compound  symmetry  case  method  remark  result
MnSTe  F-43m  -  DFT-HSE06  -  calculated direct band gap 0.452 eV
orthorhombic C1 N4 Si2  Aea2, #41  -1.2% uniaxial strain along [100]  GFN1-xTB (tight binding)  -  strain-induced change in total energy 0.780 meV per atom; uniaxial stress (+ tensile, − compressive) -1.444 GPa
hexagonal As1 Ni1 Ta1  P$\bar{6}$2m, #189  -  DFT-PBEsol  without LO-TO splitting  highest phonon wavenumber at q = 0 (without LO–TO splitting) 282 1/cm
In3GaAsPSb2  Cm  -1.5% biaxial strain in the (001) plane, other dimensions held  DFT-r2SCAN  without LO-TO splitting  highest phonon wavenumber at q = 0 (without LO–TO splitting) 346 1/cm